Computed values

With r2SCAN+rVV10, we obtain for a tetragonal Pt2Si (100)/hexagonal SrAs (10-10) stack (remark: this method failed a lab check: work of separation) a work of separation of 2.05 J m⁻².
Calculations on Ir(111) on SnO2(101) (rutile structure) with r2SCAN+rVV10 with HSE06 band edges yield a barrier height ΦBn of 0.38 eV.
With r2SCAN+rVV10, we obtain for V (110)/TiSi-terminated Ti5Si3 (10−11) a work of separation of 3.92 J m⁻², a metal–substrate work of adhesion Wa (not exceeding 2σ_metal) of 3.92 J m⁻², an equilibrium contact angle of 70 deg and a metal–substrate distance of 1.51 Å.
Calculations on I-42d CuInSe2(110) on P-4m2 AlGaAs2(112) [zincblende (110)], fit 2 with r2SCAN+rVV10 with HSE06 band edges (remark: not checked against measurements) yield a valence band offset (CuInSe2 relative to AlGaAs2) of -0.04 eV and a conduction band offset (CuInSe2 relative to AlGaAs2) of -1.05 eV.